First-principles data

SnSi5 in P3m1, antimony at the silicon position (site 3 of 5), 1 out of 20 | DFT (PBE) | computed energy gap between occupied and unoccupied states 0.000 eV
diamond-cubic Ge, boron on a lattice site, 1 out of 32 | DFT (PBE) | computed energy gap between occupied and unoccupied states 0.000 eV
Ge3Si5 in Pmm2, bismuth at the germanium position (site 2 of 2), 1-in-12 doping, with +1.5% equibiaxial strain parallel to (001) | DFT (PBEsol) | computed energy gap between occupied and unoccupied states 0.000 eV
Ga4Al3Sb7 in Cm, neutral vacancy on the antimony sublattice (site 4 of 7), 42 atoms/cell | r2SCAN meta-GGA | computed energy gap between occupied and unoccupied states 0.000 eV